We ran DFT (r2SCAN) on an O atom (bonded to 2 In and 2 Zn at 1.94 to 2.41 Å) in reduced-density amorphous InGaZnO4 (ρ = 5.24 g cm⁻³) (pristine structure from quench run 4) (remark: such values missed their lab check; a learned potential made the glass) and found that its quadrupole coupling C_Q of ¹⁷O is 2.62 MHz and its field-gradient asymmetry η is 0.34.